{"compound": "product complex of the gas-phase ligand exchange ScCp2Cl + GeH4 → ScHCp2 + GeH3Cl", "system": "singlet", "method": "PBE0-D3(BJ)//ωB97X-D3(BJ)", "remark": "not checked against measurements", "H − H(separated reactants) at 298 K [kJ/mol]": 79.1}
{"compound": "the product complex of the gas-phase silylation Co(acac)2 + Si2H6 → Co(SiH3)(acac) + SiH3OC(CH3)(CHC(CH3)(O))", "system": "quartet; acac: acetylacetonate", "method": "ωB97M-V//ωB97X-D3(BJ)", "remark": "not checked against measurements", "H − H(separated reactants) at 298 K [kJ/mol]": 36.1}
{"compound": "encounter complex for gas-phase conversion of WO2Cl2 and Ga(CH3)3 into WO2(CH3)Cl and Ga(CH3)2Cl by ligand exchange", "system": "singlet", "method": "r²SCAN-D4//ωB97X-D3(BJ)", "remark": "not checked against measurements", "H − H(separated reactants) at 298 K [kJ/mol]": -21.7}
{"compound": "gas-phase adduct of MoCl4 with Si2Cl6 preceding the silylation step that forms Mo(SiCl3)Cl3 and SiCl4", "system": "triplet", "method": "r²SCAN-D4//ωB97X-D3(BJ)", "remark": "not checked against measurements", "H − H(separated reactants) at 298 K [kJ/mol]": -3.6}
{"compound": "product complex for the gas-phase ligand-exchange reaction RuCl2(CO)3 + Zn(C2H5)2 → Ru(C2H5)Cl(CO)3 + Zn(C2H5)Cl", "system": "singlet", "method": "PBE0-D3(BJ)//ωB97X-D3(BJ)", "remark": "not checked against measurements", "H − H(separated reactants) at 298 K [kJ/mol]": -213.8}
{"compound": "reactant complex of the gas-phase oxygen transfer Ir(hfac)(CO) + N2O → IrO(hfac)(CO) + N2", "system": "singlet; hfac: hexafluoroacetylacetonate", "method": "r²SCAN-D4//ωB97X-D3(BJ)", "remark": "not checked against measurements; strong spin-orbit coupling is left out", "H − H(separated reactants) at 298 K [kJ/mol]": -153.7}
{"compound": "product complex of the gas-phase protolysis Ir(CH2CHCHCH2)Cp + CH3OH → Ir(CH2CHCHCH2)(CH3O) + CpH", "system": "singlet", "method": "PW6B95-D3(BJ)//ωB97X-D3(BJ)", "remark": "not checked against measurements", "H − H(separated reactants) at 298 K [kJ/mol]": 90.6}
{"compound": "product complex of the gas-phase abstraction Sc(acac)3 + OH → Sc(CH3C(O)CHC(CH2)O)(acac)2 + H2O", "system": "doublet; acac: acetylacetonate", "method": "ωB97M-V//ωB97X-D3(BJ)", "remark": "not checked against measurements", "H − H(separated reactants) at 298 K [kJ/mol]": -125.6}
{"compound": "reactant complex of the gas-phase reaction MoCp2 + Si(OH)(CH3)(OSiH3)2 → MoH(OSi(CH3)(OSiH3)2)Cp2", "system": "triplet; second reactant: a molecular model of a silanol beside a methyl; surface modeled: a low-k organosilicate", "method": "ωB97M-V//ωB97X-D3(BJ)", "remark": "not checked against measurements", "H − H(separated reactants) at 298 K [kJ/mol]": -41.6}
{"compound": "gas-phase intermediate of the ligand exchange HfF4 + Al(N(CH3)2)3 → Hf(N(CH3)2)F3 + Al(N(CH3)2)2F", "system": "singlet, with both the old and the new bonds", "method": "PBE0-D3(BJ)//ωB97X-D3(BJ)", "remark": "not checked against measurements", "H − H(separated reactants) at 298 K [kJ/mol]": -207.2}
{"compound": "prereaction complex for gas-phase formation of Ta(OH)3Br2 and HBr from Ta(OH)2Br3 and H2O by protonolysis", "system": "singlet", "method": "ωB97M-V//ωB97X-D3(BJ)", "remark": "not checked against measurements", "H − H(separated reactants) at 298 K [kJ/mol]": -76.1}
{"compound": "the reactant complex of the gas-phase silylation GaF3 + Si2Cl6 → Ga(SiCl3)F2 + SiCl3F", "system": "singlet", "method": "r²SCAN-D4//ωB97X-D3(BJ)", "remark": "not checked against measurements", "H − H(separated reactants) at 298 K [kJ/mol]": -53.0}